Computed values

crystal & system & method & remark & result \\
\hline
free-standing rutile (P42/mnm) TiO2(100) slab with 6 cation layers & 2×2 cell, with 1 × (O replaced by 2 Cl) on each face per 54 Å² cell & r2SCAN+rVV10 & not checked against measurements & mean bond length of Cl bound to 1 cation (at the surface) 2.22 Å; mean Bader charge of Cl bound to 1 cation (at the surface) -0.53 e; mean bond length of Cl bound to 2 cations (at the surface) 2.42 Å; mean Bader charge of Cl bound to 2 cations (at the surface) -0.60 e; mean bond length of O bound to 2 cations (at the surface) 1.82 Å; mean Bader charge of O bound to 2 cations (at the surface) -1.03 e \\
vacuum-separated Hf0.5Zr0.5O2 (112) slab containing 8 cation planes and constructed from the tetragonal structure (space group P42/nmc) & indexed on a 3.6 × 3.6 × 5.2 Å cell, Hf and Zr in alternate planes, with 3 HCl taken up on each face per 37 Å² cell & r2SCAN+rVV10 & not checked against measurements; it may have no barrier to the lower form; sensitive to the arrangement of H; only metastable & mean bond length of Cl bound to 1 cation (at the face with the higher vacuum level) 2.63 Å; mean Bader charge of Cl bound to 1 cation (at the face with the higher vacuum level) -0.67 e; mean bond length of Cl bound to 3 cations (at the face with the higher vacuum level) 2.73 Å; mean Bader charge of Cl bound to 3 cations (at the face with the higher vacuum level) -0.69 e; mean bond length of O bound to 3 cations (at the face with the higher vacuum level) 2.06 Å; mean Bader charge of O bound to 3 cations (at the face with the higher vacuum level) -1.29 e \\
freestanding (001)-oriented ZrO2 thin film 6 cation layers thick, cut from the ferroelectric orthorhombic Pca2_1 phase & polar axis c, with 1 HCl taken up on each face per 27 Å² cell, faces named by its polarization as cut & r2SCAN+rVV10 & not checked against measurements; the film left that phase as it relaxed, and what it became depends on the search & mean bond length of Cl bound to 1 cation (at the polarization's negative face) 2.50 Å; mean Bader charge of Cl bound to 1 cation (at the polarization's negative face) -0.70 e \\